Calculated properties

We ran a mean-field microkinetic model on r²SCAN+rVV10//rev-vdW-DF2 (worse than guessing on published processes) on thermal ALD of CoSi2 on Si-terminated CoSi2(111) from CoCp(CO)2, then SiH2Cl2 (doses: 10 Pa for 2 s then 100 Pa for 10 s, with 5 s purges) (remark: this model missed its lab check; growth from the precursor alone may be false; the model has no sink for the precursor's carbon, so any that stays limits growth; some by-products' volatility is assumed; no growth of CoSi2; that may be false, as this functional puts deposition too far uphill) and found that its net Co gain per ALD cycle at a substrate temperature of 100 °C is 0.00 atoms/nm² and its net Si gain per ALD cycle at a substrate temperature of 100 °C is 0.00 atoms/nm².